DFT results

rubidium metaphosphate (RbPO3) (space group Pnma, orthorhombic), (001) surface
functional: DD-RSH-CAM, as a correction to r²SCAN
remark: the crystal distorts in a learned potential
electron affinity χ calculated with DD-RSH-CAM: -0.41 eV
E_vac − E_VBM (DD-RSH-CAM, lowest-energy surface): 9.56 eV

AgC2N3 (space group P3121)
functional: HSE06 hybrid DFT
calculated band gap: 4.37 eV